First-principles data

With r2SCAN, we obtain for the (211) surface of CaPd4P2 (P42/mnm) an E_surf of 1.07 J m-2.
With r2SCAN+rVV10, we obtain for the (210) facet of Mg3CdO4 (Pmn21) an E_surf of 1.45 J m-2.
Calculations on the (10-14) surface of Pd3S2 (R32) with r2SCAN yield an E_surf of 0.62 J m-2.
Calculations on the (0001) surface of Zr5Sb3O (P63/mcm) with PBEsol yield an E_surf of 1.17 J m-2.